r²SCAN+rVV10 predicts that Ba6RhSb2 in P-62m has a main component Vzz of the EFG tensor at Rh of 8.93 ×10²¹ V/m². r²SCAN + spin-orbit coupling gives MnZrSe3 in P21/m a μ_orb of Mn (spins ∥ [1 0 0.32]) of 0.017 μB, a μ_orb of Zr (spins ∥ [1 0 0.32]) of 0.001 μB, a μ_orb of Mn (spins ∥ [−0.39 0 1]) of 0.013 μB and a μ_orb of Zr (spins ∥ [−0.39 0 1]) of -0.004 μB. r²SCAN+rVV10 with HSE06 band edges predicts that the Bi2Te2Se(0001)/GdVO4(100) heterojunction (remark: 4f levels left out; this method missed its lab check) has a CBO (Bi2Te2Se − GdVO4) of -1.10 eV. DFT-r2SCAN predicts that AgHfO(PO4) in C2/c has a square root of the per-axis mean-square displacement (MSD) of Ag at 298 K of 0.178 Å, a square root of the per-axis mean-square displacement (MSD) of Hf at 298 K of 0.076 Å, a square root of the per-axis mean-square displacement (MSD) of P at 298 K of 0.073 Å and a square root of the per-axis mean-square displacement (MSD) of O at 298 K of 0.100 Å. r²SCAN + spin-orbit coupling predicts that valence-band holes in Y2Te4O11 in C2/c has a thermopower S with 1e+21 carriers/cm³ at 300 K of 87 μV/K. DFT-r2SCAN gives AcInIO6 in P312 a spin polarisation at the Fermi level of 90 %. optB86b-vdW gives Mo3Sb7 in Im-3m an E_f of 0.00 eV per atom. r²SCAN+rVV10 gives Au-197 Moessbauer spectrometry of AgBiAuSe3 in P21/m a nuclear quadrupole splitting of Au of -3.27 mm/s, a main component Vzz of the EFG tensor at Au of -28.3 ×10²¹ V/m² and an electric field gradient asymmetry η at the gold nucleus of 0.75. DFT-r2SCAN predicts that Au-197 Moessbauer spectrometry of SrPdAu in C2/m has a nuclear quadrupole splitting of Au of 1.47 mm/s, a main component Vzz of the EFG tensor at Au of 13.8 ×10²¹ V/m² and an electric field gradient asymmetry η at the gold nucleus of 0.06. r²SCAN+rVV10 predicts that Sr2AuPaS5 in Cmc21 has a main component Vzz of the EFG tensor at Au of 35.8 ×10²¹ V/m², an electric field gradient asymmetry η at the gold nucleus of 0.59, an absolute value of the nuclear quadrupole coupling constant of gold of 473 MHz and a highest nuclear quadrupole resonance frequency of gold of 250 MHz. r²SCAN + spin-orbit coupling gives ordered Mg0.2Zn0.8Se in P3m1 a number density of carriers of each sign without doping at 900 K of 1.8e+14 cm⁻³. DFT-r2SCAN gives Cu on Ga's site in amorphous InGaZnO4 (mean over sites, Fermi level at the valence band's top, against fcc Cu and α-Ga) (remark: the same calculation in HSE06 failed its lab check; a learned potential made the glass) a ΔHf of the defect, charge state 0 of 4.16 eV, a ΔHf of the defect, charge state -1 of 4.95 eV and a ΔHf of the defect, charge state -2 of 7.25 eV. DFT-r2SCAN gives Ti6NbMo2 in P-3m1 a universal anisotropy index A^U of 0.62. r²SCAN with HSE06 band edges predicts that the Y_i defect in orthorhombic Y2TiO5 in Pnma (remark: further charges may be stable) has an unpaired-electron count n_unp at a net charge of +1 of 2. DD-RSH-CAM gives the Mo_V defect in Bi4V2O11 in P-1 (remark: further charges may be stable) a transition level ε(+1/0) measured down from the CBM of 1.64 eV. DFT-r2SCAN gives SrAuAl4 in Cmcm an absolute value of the nuclear quadrupole coupling constant of gold of 49.5 MHz and a highest nuclear quadrupole resonance frequency of gold of 26.3 MHz.